DFT results

B3-type Ga$_{0.75}$Sc$_{0.25}$N with Lu at 16.7% cation-site occupancy, stress-free, one quasi-random Ga28Sc12Lu8N48 cell by r²SCAN+rVV10 → effective coordination of Ga atoms 4.0, average bond length of Ga 1.973 Å, effective coordination of Sc atoms 4.0, average bond length of Sc 2.079 Å, effective coordination of Lu atoms 4.0, average bond length of Lu 2.159 Å
Mg+Si co-substituted rocksalt GaN (cation-site fractions: 4.17% Mg, 4.17% Si), stress-free, one quasi-random Ga44Mg2Si2N48 cell by r²SCAN+rVV10 → effective coordination of Ga atoms 5.9, average bond length of Ga 2.101 Å, effective coordination of Si atoms 6.0, average bond length of Si 1.954 Å, effective coordination of Mg atoms 6.0, average bond length of Mg 2.174 Å
zinc-blende-type GaN alloyed with Mg and Ta at cation fractions of 25% and 12.5%, respectively, stress-free, one quasi-random Ga30Mg12Ta6N48 cell by r²SCAN+rVV10 → effective coordination of Ga atoms 3.8, average bond length of Ga 1.949 Å, effective coordination of Ta atoms 3.9, average bond length of Ta 1.942 Å, effective coordination of Mg atoms 3.9, average bond length of Mg 2.060 Å
layered hexagonal (held flat) GaN with Dy on 8.33% of the cation sites, stress-free, one quasi-random Ga44Dy4N48 cell by r²SCAN+rVV10 → effective coordination of Ga atoms 3.6, average bond length of Ga 1.953 Å, effective coordination of Dy atoms 4.6, average bond length of Dy 2.232 Å, effective coordination of N atoms 3.5, average bond length of N 1.962 Å
ZB GaN containing titanium dopants on 18.8% of cation sites and compensating cation vacancies at a site fraction of 6.25%, stress-free, one quasi-random Ga36Ti9N48 cell by r²SCAN+rVV10 → effective coordination of Ga atoms 4.0, average bond length of Ga 1.944 Å, effective coordination of Ti atoms 3.8, average bond length of Ti 1.908 Å, effective coordination of N atoms 3.7, average bond length of N 1.936 Å
Ga-doped antipolar orthorhombic Pbca Hf$_{0.5}$Zr$_{0.5}$O$_{2}$ with 6.25% Ga on the cation sites and 1.56% charge-compensating O vacancies on the O sites, clamped to the polar phase's (111) plane at -3% biaxial strain, in its own lowest orientation, one quasi-random Hf15Zr15Ga2O63 cell by r²SCAN+rVV10 → effective coordination of Ga atoms 5.4, average bond length of Ga 1.993 Å, effective coordination of Hf atoms 6.8, average bond length of Hf 2.112 Å, effective coordination of Zr atoms 6.7, average bond length of Zr 2.120 Å
(Ga, Ta):ZrO$_{2}$, antipolar orthorhombic Pbca, Ga/(all cations) = 3.12%, Ta/(all cations) = 3.12%, stress-free, one quasi-random Zr30GaTaO64 cell by r²SCAN+rVV10 → effective coordination of Ga atoms 5.8, average bond length of Ga 2.049 Å, effective coordination of Zr atoms 6.8, average bond length of Zr 2.148 Å, effective coordination of Ta atoms 6.7, average bond length of Ta 2.048 Å
wurtzite-type GaN with magnesium substituted on 8.33% and zirconium on 8.33% of the cation sites, (0001) film at -2% biaxial strain, one quasi-random Ga40Mg4Zr4N48 cell by r²SCAN+rVV10 → effective coordination of Ga atoms 4.0, average bond length of Ga 1.932 Å, effective coordination of Mg atoms 4.0, average bond length of Mg 2.033 Å, effective coordination of Zr atoms 4.0, average bond length of Zr 2.045 Å
wurtzite-type GaN with scandium substituted on 41.7% of the cation sites, (0001) film at +1% biaxial strain, one quasi-random Ga28Sc20N48 cell by r²SCAN+rVV10 → effective coordination of Ga atoms 4.0, average bond length of Ga 1.971 Å, effective coordination of Sc atoms 4.0, average bond length of Sc 2.086 Å, effective coordination of N atoms 3.9, average bond length of N 2.011 Å
(Li, Zr) co-doped layered hexagonal GaN with 4.17% Li and 8.33% Zr on the cation sites, layers held flat, stress-free, one quasi-random Ga42Zr4Li2N48 cell by r²SCAN+rVV10 → effective coordination of Ga atoms 3.6, average bond length of Ga 1.951 Å, effective coordination of Zr atoms 4.4, average bond length of Zr 2.096 Å, effective coordination of Li atoms 3.5, average bond length of Li 2.026 Å
wurtzite GaN with B on 4.17% of the cation sites, (0001) film at +3% biaxial strain, one quasi-random Ga46B2N48 cell by r²SCAN+rVV10 → effective coordination of Ga atoms 4.0, average bond length of Ga 1.971 Å, effective coordination of B atoms 4.0, average bond length of B 1.681 Å, effective coordination of N atoms 3.8, average bond length of N 1.945 Å
wurtzite-type GaN with yttrium substituted on 16.7% of the cation sites, (0001) film at -2% biaxial strain, one quasi-random Ga40Y8N48 cell by r²SCAN+rVV10 → effective coordination of Ga atoms 4.0, average bond length of Ga 1.943 Å, effective coordination of Y atoms 4.0, average bond length of Y 2.196 Å, effective coordination of N atoms 3.8, average bond length of N 1.961 Å